Simulation summary

Nb6Mo5Mn (Immm), neutral Mn-on-Mo antisite (site 1 of 3), 24-atom cell | r²SCAN | mean outward NN displacement Δr around the defect -0.032 Å | maximum host-atom displacement 0.035 Å